Simulation summary

## Ti3FeRh2 (space group #123), on the lattice of Zr3FeRh2
WC results
net magnetization: 0.1 μ_B/atom

## MgTiCu4In2 (space group #123)
r²SCAN results
ρ: 7.562 g cm⁻³
mean nearest-neighbour distance: 2.687 angstrom
a-axis length: 4.418 angstrom
unit-cell parameter c: 6.256 angstrom
avg. NN distance at the Mg site (8 neighbors): 2.747 angstrom

## SrMg2Ag3 (space group #191)
MACE-MPA-0 (machine-learned potential) results
C44: 20.36 GPa
Poisson's ratio (Hill): 0.285
longitudinal wave velocity of the polycrystalline aggregate: 3.518 km s⁻¹
vt (polycrystal): 1.930 km s⁻¹
Debye temperature from elastic constants: 223.3 K

## Cr2FeAl (space group Pmmm)
BLYP results
remark: doubtful: the run may have ended in a false, metastable or unconverged electronic or spin state
net magnetization: 0.0 μ_B/atom

## Ba3OS2 (space group #164), +2.4% uniaxial strain along [1-100]
MACE-MPA-0 (machine-learned potential) results
cell volume per atom: 30 Å³/atom

## Ca2InO3F (space group #129)
HSE06 results
ρ: 4.271 g cm⁻³
mean nearest-neighbour distance: 2.117 angstrom
a-axis length: 4.067 angstrom
unit-cell parameter c: 12.32 angstrom
average distance from the Ca site to its first coordination shell: 2.337 angstrom

## CsRb3TeHI (space group #44)
PBEsol results
modulus of rigidity (Hill average): 5.96 GPa
modulus of elasticity (Hill average): 15.27 GPa
highest zone-center phonon frequency of the computed cell: 698.2 1/cm
mixing enthalpy with respect to I4mm Cs4TeHI and I4mm Rb4TeHI: 16.88 meV atom⁻¹
Poisson's ratio (Hill): 0.281
longitudinal wave velocity of the polycrystalline aggregate: 2.295 km s⁻¹

## Al5NAs4 (space group #160)
BEEF-vdW results
enthalpy of formation: -0.4 eV/atom

## CSi3 (space group #59)
GFN1-xTB (tight binding) results
highest zone-center phonon frequency of the computed cell: 673.8 1/cm

## ZrAg5 (space group Cmmm)
r2SCAN+rVV10 results
cell volume per atom: 18 Å³/atom

## SrPb3S4 (space group #166)
HSE06 results
theoretical electronic band gap: 1.5 eV

## LaZnSi (space group P-6m2), +3% biaxial strain in the (0001) plane
HSE06 results
theoretical electronic band gap: 0.0 eV